## gaseous SnCl3, name: tin trichloride
G0W0@ωB97X-D3(BJ)//ωB97X-D3(BJ) results
remark: not checked against measurements
binding energy of occupied level 1 counted down from the HOMO, degenerate levels counted once: 9.9 eV
binding energy of occupied level 2 counted down from the HOMO, degenerate levels counted once: 12.1 eV
binding energy of occupied level 3 counted down from the HOMO, degenerate levels counted once: 12.4 eV
binding energy of occupied level 4 counted down from the HOMO, degenerate levels counted once: 12.8 eV
binding energy of occupied level 5 counted down from the HOMO, degenerate levels counted once: 13.1 eV
binding energy of occupied level 6 counted down from the HOMO, degenerate levels counted once: 13.6 eV

## a-InGaZnO₄, O atom (bonded to 1 Ga and 3 Zn; 3.96 Å from the defect) at an O vacancy holding one H (charge -1; as H on metal; the missing O was bonded to 1 Ga and 3 Zn; nearest metals Zn at 1.6 Å, Zn at 1.8 Å, Ga at 1.9 Å, Zn at 2.0 Å and In at 3.4 Å)
DFT (r2SCAN) results
remark: not checked against measurements; a learned potential made the glass; metals trap two of the electrons, and in HSE06 such forms are almost never as stable as charge +1; without the cell's charged background, about 0.2 eV higher per unit of positive charge; with the core hole its sign may differ
initial-state O 1s core-level binding energy shift relative to the O average in the defect-free film: 0.07 eV
ΔEB(O 1s, initial state) with respect to the same site in the defect-free cell: -0.12 eV

## glassy phosphosilicate network of composition Si₃₂P₄O₇₄ with 0.125 P atoms per Si, reaction P=O + HCl → P(Cl)-OH of one molecule with one P=O bond, double bond of 1.45 Å with low transition-state and product energies, the attacked P in 4-fold O coordination, the double-bonded O in 1-fold P coordination
r2SCAN on r2SCAN+rVV10 geometries results
remark: barely checked against measurements; the glass is a bond-switching model; probably about 0.2 eV too low, to judge by coupled cluster on molecules; a higher saddle may lie on the way
E(TS) − E(free molecule) − E(empty glass): 1.19 eV
activation barrier ΔE‡ referenced to the molecule's most stable precursor state at the bond: 0.06 eV

## the aqueous cleavage of the Ge-Ge bond of Ge(OH)-Ge at a corner of a ten-atom cage cut from germanium and capped with H, as on a (111) face (a cluster model of germanium) by HF2⁻, 3 further explicit waters, etchant at 1 mol/L, associative path
PBE0-D3(BJ)/SMD//B3LYP-D4 results
remark: this method missed its lab check
reactant-complex free energy at 25 °C, referenced to the free reactants: 19.2 kJ/mol
ΔG_TS1 referenced to the separate reactants (Ge–F bond making and H transfer, T = 25 °C): 99.5 kJ/mol
G_rel of the 1st intermediate (adduct, T = 25 °C, referenced to separated reactants): 96.8 kJ/mol
relative Gibbs energy ΔG of INT2 (bond cleaved, incoming group bound to the central atom, 25 °C, separated reactants as zero): 112.8 kJ/mol
G(Int3) − G(separated reactants) at 25 °C (Int3: bond cleaved, new group on the centre): 133.8 kJ/mol
product-complex free energy at 25 °C, referenced to the free reactants: 43.4 kJ/mol

## pristine β-Si₃N₄(0001), C atom (in C5MoO5; bonded to O and Mo, and to N of the surface; C-O 1.27 Å, C-Mo 2.06 Å, C-surface N 1.44 Å) of reacted Mo(CO)6 (split into C5MoO5 (on N and Si) and CO (on N and Si)), 0.67 nm⁻² coverage
HSE06 ΔSCF on r2SCAN+rVV10 geometries results
remark: not checked against measurements; the surface is metastable, as it has a lower form; other products may be lower; less sure, as electrons probably drifted into a level that the hole pulls down
C 1s XPS binding-energy shift w.r.t. C bonded to O and Mo in gas-phase hexacarbonylmolybdenum(0): -0.77 eV

## cubic diamond (carbon), complex of a substitutional Be dopant and a substitutional Ge dopant (Be_C–Ge_C), most stable geometry for each charge state
DD-r2SCAN results
remark: the pair may not be bound
lowest principal elastic dipole moment at charge -2 and EF = Ev (positive sign: defect expands the lattice): 39.7 eV
median eigenvalue of Pij for q = -2 and EF = Ev (positive = lattice expansion): 43.3 eV
largest principal value of the elastic dipole tensor in charge state -2 with the Fermi level at the VBM (positive for lattice expansion): 43.3 eV

## reaction NiCl₂* + H* → NiCl* + HCl* on Ni/Si-terminated NiSi(111) precovered with 2.6 H per nm², slab area 1.16 × 10⁻¹⁴ cm² per cell
harmonic transition-state theory on RPBE//rev-vdW-DF2 results
remark: the layer rearranges into a higher form than its reference, and a lower one may exist; the barrier may be too low, as DFT didn't follow the whole path
log10 of the backward rate constant in site⁻¹ s⁻¹ at 300 °C and unit coverages: 8.9

## SiH3 adsorbed on Mo(110) precovered with 2.3 acac per nm², 1.75 nm² cell, acac: acetylacetonate
rev-vdW-DF2 results
remark: this method missed its lab check on clean surfaces; the layer has a lower arrangement that the search missed; the clean surface's cell may differ in width
ΔΔE_ads vs. clean surface (positive = weaker binding): 0.19 eV